Computed values

Calculations on intermetallic La3Ni8 in P-4m2, #115 with DFT (r2SCAN) yield a magnetization M of 0.0 μB per atom.
With DFT-PBE, we obtain for intermetallic WNi2Os3 in P21/m, #11 (non-spin-polarized) a volume of 13 Å³/atom.
With DFT (r2SCAN), we obtain for Ta4FeP in I422 a volume of 16 Å³/atom.
Calculations on intermetallic LiCu in P4/nmm, #129 with DFT (r2SCAN) yield a magnetization M of 0.0 μB per atom.
Calculations on Na2TiTeO6 in P21/c with DFT (r2SCAN) yield an E_form of -2.1 eV/atom.
Calculations on olivine-type Ca2SnS4 with r²SCANh yield a calculated bandgap energy of 3.5 eV. Measurements on Ca2SnS4 (orthorhombic) find a band gap of 2.32 eV.
With hybrid DFT (HSE06), we obtain for potassium nickel manganese oxide (K6Ni5Mn6O23) in P1, #1 a Heyd–Scuseria–Ernzerhof (HSE06) energy gap E_g of 1.37 eV.
Calculations on W2FeSi2 in Immm with DFT (r2SCAN) yield a calculated bandgap energy of 0.0 eV.